Calculated properties

Task: estimate the GGA-PBEsol result for a (0001) film of Ag (about 12 Å thick, with Al for the outermost Ag).
Answer: average nearest-neighbor distance 2.816 angstrom, height difference Δz between the highest and lowest atoms 9.288 angstrom and nearest-neighbor distance between a substituted site and the rest of the film 2.802 angstrom